Simulation summary

DFT-r2SCAN gives defect-free fcc Cu (pulled normal to (513) at 0 K with the lateral lattice held and no shear, in its smallest cell, which allows no slip) a σ̄_lat at peak normal stress, tension positive of 16.3 GPa. r²SCAN+rVV10 predicts that the band of the N-H stretch of weakly hydrogen-bonded NH bonded to two Si (one mode per cell) at the reacting site after the step N-H* + SiCl4 → N-SiCl3* + HCl on β-Si3N4(0001) with 6.0 NH2 and 6.0 NH per nm² (1.5 nm² cell) (remark: the product may have lower forms) has an average interatomic distance in the bonds that stretch of 1.016 Å, a Cartesian interatomic force constant along the bond of 40.0 eV/Å² and a H···N H-bond distance of 2.46 Å. RPBE ΔSCF on r²SCAN+rVV10 geometries gives a surface Ni atom (bonded to 5 Si, and to C and Ni of the adsorbate; 0.3 Å above the adsorbate-free surface's top heavy atom) beside intact adsorbed Ni(CO)4 on bare Pnma-NiSi(010) (shortest cell edge along b) (surface coverage 0.89 nm⁻²) (remark: its lab check passed, but had no case like this; the thin slab distorts; the surface is metastable, as it has a lower form; partly dissociated, with a bond stretched by over 18%; its calibration, in a metal, may not carry over; at best metastable, as a reacted form is lower) a Ni 2p3/2 binding energy (referenced to the Fermi level, calibrated to one measured line) of 853.36 eV. LDA on r²SCAN+rVV10 geometries predicts that a free-standing (111) slab of monoclinic (P21/c) ZrO2 with 6 cation layers (bare, doped with 2 N for O and 1 O vacancy per 49 Å² cell, dopants in the outermost cation layer) (remark: the same calculation in r2SCAN+rVV10 missed its lab check) has a segregation energy (mid-slab reference, negative values favourable) of -0.572 eV per N. r²SCAN molecular dynamics predicts that a recoiling P atom in InP (F-43m) (144-atom simulation box at 0 K, individual trajectory at recoil energy 15.7 eV, 4 bonded In neighbours, impulse along [-0.08 -1 -0.75] at 33° to the direction towards one of them, P atom 4.1 Å forward along the recoil axis and 0.7 Å off it) has a total number of atoms left in interstitial, off-lattice or antisite positions of 2, a number of replacement atoms (excluding antisites) of 1 and a distance between the initial and final positions of the primary knock-on atom (PKA) of 4.1 Å. DFT-r2SCAN gives S on N's site next to a vacancy of Al in wurtzite AlN (P63mc) (net spin 2 μB at charge 0 and 1 μB at charge -1, in a metastable form at charge -1) (remark: such energies were too low in their lab check) a vertical PL energy, conduction band electron captured by the defect at q = 0 of 2.82 eV, a vertical absorption energy for exciting an electron from the defect at charge -1 to the conduction band of 3.96 eV, an Eem for hole capture at q = -1 (vertical, if radiative) of 0.95 eV and a vertical photoionisation energy for hole release from charge state 0 of 2.08 eV. PBE0-D3(BJ)//ωB97X-D3(BJ) gives the product complex of the gas-phase ligand exchange Co(acac)2 + BCl3 → Co(acac)Cl + BCl2OC(CH3)(CHC(CH3)(O)) (quartet; acac: acetylacetonate) (remark: not checked against measurements) a ΔH(298 K) relative to separated reactants of -147.3 kJ/mol. optB88-vdW//rev-vdW-DF2 predicts that the surface step SiHCl3* → SiHCl2* + Cl* on the Si-terminated (011) facet of MnP-structured RhSi (axis convention b < a < c) at 12.6 Si/nm² precoverage (periodic surface cell of 1.58 square nanometres) (remark: the same calculation in rev-vdW-DF2 missed its lab check on clean surfaces' barriers; the search may have missed a lower arrangement of the layer; the clean surface's value is doubtful; the saddle is mainly another motion than the bond's breaking; it binds differently on the clean surface) has a coverage-induced shift of the transition-state energy from its clean-surface value, both relative to the gas phase of 0.26 eV. DD-PBE0 on HSE06 geometries gives a sulfur atom occupying a carbon lattice site next to a vanadium atom occupying a silicon lattice site in 4H-SiC (4H polytype, charge +1, spin 1, on the quasi-cubic site of C and the quasi-cubic site of Si, about C3v symmetry, nucleus: C with 4 Si at 1.93 to 1.95 Å and 1 V at 2.48 Å, 2.48 Å from the atom with the most spin) an isotropic ¹³C hyperfine coupling constant of -2.85 MHz, a dipolar ¹³C hyperfine coupling constant T (A∥ = a_iso + 2T) of 0.21 MHz and a N↑ − N↓ in the atom's Voronoi cell of 0.018 electrons. rev-vdW-DF2 gives the reaction Ir(MeCp)(chd)* → Ir(cyclo[C(CH2)CHCHCHCH])(chd)* + H* on Ir(100) (chd: 1,3-cyclohexadiene) a carbon-hydrogen distance in the activated complex (bond being broken) of 1.37 Å, a transition-state imaginary-mode wavenumber with immobile slab atoms, sign dropped of 413 1/cm, a q_Bader(ads) at the TS of 0.18 e and a zero-point energy correction to the forward activation energy of -0.15 eV. r²SCAN+rVV10 predicts that the etch step CCl4(g) → CCl3 (near the surface, with no covalent bond to it) + Cl (on 1 W), where the CCl3 is held as a cation (CCl4 breaking its C-Cl bond) on bare monoclinic WO3(001) (1.08 nm² cell) (remark: the saddle may be that of another motion) has a TS Bader partial charge on the reacting W atom of 3.14 e, a TS Bader partial charge on the reacting O atom of -0.86 e, a TS Bader partial charge on the reacting C atom of 0.51 e and a TS Bader partial charge on the reacting Cl atom of -0.59 e. DFT-PBEsol predicts that a molybdenum atom occupying a tungsten lattice site next to a phosphorus atom occupying a selenium lattice site (MoW–PSe) in 2H-WSe2 (2H polytype, at the measured lattice, charge -1, Cs symmetry, local vibrational mode: the 2nd highest of 4) has a harmonic wavenumber of 333 1/cm. harmonic transition-state theory on r²SCAN+rVV10//rev-vdW-DF2 gives the reaction Ru(C6H6)(chd)* + O* → Ru(chd)* + cyclo[CH(O)CHCHCHCHCH]* on Ru(0001) precovered with 7.5 O per nm² (1.59 nm² cell, chd: 1,3-cyclohexadiene) (remark: the same calculation in rev-vdW-DF2 missed its lab check on clean surfaces' barriers; the path may rise further; only an estimate, as no saddle converged; may be too fast, as any rise to the separated fragments isn't counted) a log10(kf/s⁻¹) at 200 °C, per site at unit coverages of 2.3, a log10(kf/s⁻¹) at 300 °C, per site at unit coverages of 3.9 and a log10(kf/s⁻¹) at 400 °C, per site at unit coverages of 5.1. HSE06 on r²SCAN geometries gives an O atom (bonded to 2 In and 2 Ga; 3.85 Å from the defect) at interstitial H (charge -1; as H on metal; nearest metals In at 1.8 Å, In at 2.0 Å, In at 3.0 Å, In at 3.4 Å and Ga at 3.5 Å) in amorphous ternary oxide containing indium and gallium in a mole ratio of 2 to 1 (remark: such values missed their lab check; a learned potential made the glass; usually not the lowest form at this charge; includes a lasting rearrangement of the glass) an oxygen-17 quadrupolar coupling C_Q of -2.17 MHz. r²SCAN+rVV10//rev-vdW-DF2 predicts that the Al(N(CH3)2)F2 adsorbate on the Al-terminated ZrAl3(110) surface (D0₂₃ structure) (remark: the same calculation in rev-vdW-DF2 missed its lab check) has an adsorption energy, with more negative values meaning stronger binding of -2.92 eV and a reaction energy of formation from solid aluminum and the gases CH4, NH3, HF and H2 of -3.71 eV. transition-state theory on ωB97M-V//r²SCAN+rVV10 gives the reaction O-Mn(EtCp)* + H2S → O-Mn(SH)* + EtCpH (co-reactant's ligand exchange; following O-H* + Mn(EtCp)2 → O-Mn(EtCp)* + EtCpH; the grafted Mn is bonded to one O and one OH of the surface) on hydroxylated α-cristobalite SiO2(101) with 4.9 single silanols per nm² (1.63 nm² simulation cell) (remark: r2SCAN+rVV10 missed its lab check on barriers; the products lie above the transition state) a log10 of the number of barrier crossings per second per free site from the gas at 1 Torr, 100 °C of -1.0, a log10 of the number of barrier crossings per second per free site from the gas at 1 Torr, 200 °C of -0.3, a log10 of the number of barrier crossings per second per free site from the gas at 1 Torr, 300 °C of 0.1, a log10 of the number of barrier crossings per second per free site from the gas at 1 Torr, 400 °C of 0.5, a log₁₀ of the first-order rate constant for reaction from the adsorbed state, in s⁻¹, at 100 °C of 3.2 and a log₁₀ of the first-order rate constant for reaction from the adsorbed state, in s⁻¹, at 200 °C of 5.0. G0W0@ωB97X-D3(BJ)//ωB97X-D3(BJ) gives gaseous GaCl2(NH3) (name: amminedichlorogallium) (remark: not checked against measurements) an ionisation energy of occupied level 7, counted from the highest, degenerate levels grouped of 12.4 eV, an ionisation energy of occupied level 8, counted from the highest, degenerate levels grouped of 12.9 eV, an ionisation energy of occupied level 9, counted from the highest, degenerate levels grouped of 13.2 eV, an ionisation energy of occupied level 10, counted from the highest, degenerate levels grouped of 15.5 eV, an ionisation energy of occupied level 11, counted from the highest, degenerate levels grouped of 15.9 eV and an ionisation energy of occupied level 12, counted from the highest, degenerate levels grouped of 18.9 eV. DFT-r2SCAN gives an O atom (bonded to 1 In and 2 Zn; to 2 In and 2 Zn without the defect; 2.96 Å from the defect) at an O vacancy holding two H (charge 0; as two H on metals; the missing O was bonded to 4 In; nearest metals In at 2.1 Å, In at 2.3 Å, In at 2.4 Å, In at 2.8 Å and Zn at 3.7 Å) in amorphous ternary oxide containing indium and zinc in a mole ratio of 2 to 1 (remark: such values missed their lab check; a learned potential made the glass; the sign means little, as η is near 1) an oxygen-17 quadrupolar coupling C_Q of 2.70 MHz and a quadrupolar asymmetry of 0.96. PBE0-D3(BJ)/SMD//B3LYP-D4 with no outer waters gives the aqueous conversion of [Ni(CH2N5)2(OH)(H2O)3]⁻ (octahedral, triplet, ligand bound by 2 ring N) to [Ni(CH2N5)2(OH)(H2O)2]⁻ (square pyramidal, triplet, ligand bound by 2 ring N) (balanced by liquid water; ligand, in any protonation state: 5-aminotetrazolate) (remark: not checked against measurements; a species may have a lower form) a ΔG°(25 °C) of -1.6 kJ/mol. r²SCAN molecular dynamics gives a recoiling F atom in AlF3 (α-AlF3 structure, bonded to 2 Al, 176-atom cell at 0 K, kicked about 3° off the line of one of its bonds, towards that neighbour, 3° from pointing at a bonded neighbour, 124° from the c axis, on a line that passes 0.1 Å from the Al atom 1.8 Å ahead, one trajectory after a recoil of 56.3 eV) (remark: the pseudopotentials are a few % off in the closest collision) a displacement of the primary knock-on atom from its lattice site at 2.83 fs of 0.66 Å, a displacement of the primary knock-on atom from its lattice site at 4.3 fs of 0.91 Å, a displacement of the primary knock-on atom from its lattice site at 6.13 fs of 0.99 Å, a displacement of the primary knock-on atom from its lattice site at 9.44 fs of 0.86 Å, a displacement of the primary knock-on atom from its lattice site at 13.42 fs of 0.64 Å and a displacement of the primary knock-on atom from its lattice site at 20.31 fs of 0.30 Å. DFT-HSE06 predicts that a scandium atom occupying an yttrium lattice site (ScY) in C-type Y2O3 (most stable configuration of each charge state) (remark: the supercell may bias an open shell's anisotropy; not checked against measurements) has a change in defect formation energy at -1.5% volumetric strain under hydrostatic deformation, charge state +1, Fermi level at the VBM of -86 meV, a change in defect formation energy at +1.5% volumetric strain under hydrostatic deformation, charge state +1, Fermi level at the VBM of 79 meV, a strain-induced change in formation energy of the defect in charge state +1 with the Fermi level at the valence band maximum, most favourable orientation, (001) biaxial strain of -2% of -197 meV, a ΔE_form (-1% strain, uniaxial stress ∥ [110], q = +1, EF at VBM, most stable orientation) of -46 meV and a ΔE_form (+1% strain, uniaxial stress ∥ [110], q = +1, EF at VBM, most stable orientation) of 10 meV. r²SCAN+rVV10 gives one N2 molecule in amorphous GeS2 (remark: not checked against measurements; a learned potential made the glass; in some cells the top is approximate, as no saddle converged, or one of the path's saddles is unconfirmed, so the barrier may be too low, or the energy may include a settling of the glass) an overall permeation barrier along the optimal minimum-energy path (MEP) through the glass, referenced to the isolated gas species (5-cell median) of 0.49 eV, a permeation barrier including zero-point energy, from the gas phase to the top of the easiest path through the glass (median over 5 cells) of 0.52 eV, a migration barrier from the lowest-energy site to the highest saddle point on the most favorable path through the glass, median across 5 simulation cells of 0.71 eV and a ZPVE-corrected diffusion energy barrier (top of the easiest percolation path through the glass, lowest-energy site taken as zero, median over 5 cells) of 0.72 eV. DD-r²SCAN predicts that a sulfur atom occupying an oxygen lattice site next to the oxygen vacancy (SO–VO) in hafnon (HfSiO4) (in the lowest-energy configuration along its migration path) (remark: not checked against measurements) has a lowest eigenvalue of the elastic dipole tensor in charge state 0 (positive for lattice expansion) of 1.1 eV, a middle principal value of the elastic dipole tensor Pij at q = 0 (positive = expands the crystal) of 6.8 eV and a maximum eigenvalue of the elastic dipole tensor Pij for q = 0 (positive = expansive) of 25.6 eV. RPBE gives diffusion of the pair of substitutional Ge and a vacancy on Ru sites in bulk CsCl-type RuAl (remark: not checked against measurements) an energy barrier for migration of 2.27 eV.